crystal; method; remark; result
interstitial H in non-crystalline Ga-Sn oxide of metal ratio Ga:Sn = 1:1; r2SCAN; "a learned potential made the glass; not checked against measurements; the RPA puts such levels lower in energy; some of its traps are shallow in r2SCAN, and may ionise in a larger cell"; "site-to-site variation (standard deviation) of the +1/-1 defect level 0.20 eV; σ of ε(+1/-1) over sites, after any downhill hop at each charge 0.20 eV"
oxygen vacancy in amorphous indium–antimony oxide (In:Sb atomic ratio 5:1); HSE06; "a learned potential made the glass; not checked against measurements; the RPA puts such levels lower in energy; some of its traps are shallow in r2SCAN, and may ionise in a larger cell; leaves out sites that trap nothing; at some sites another trap is over 1 eV lower"; "site-to-site variation (standard deviation) of the +2/0 defect level 0.35 eV; σ of ε(+2/0) over sites, after any downhill hop at each charge 0.35 eV; standard deviation among sites of the +2/0 charge transition level, both charge states confined to one site 0.23 eV"
interstitial H in amorphous In-Ga-Zn oxide (In:Ga:Zn = 4:1:1); DD-PBE0; "a learned potential made the glass; not checked against measurements; some of its traps are shallow in r2SCAN, and may ionise in a larger cell"; "site-to-site variation (standard deviation) of the +1/-1 defect level 0.22 eV; σ of ε(+1/-1) over sites, after any downhill hop at each charge 0.22 eV"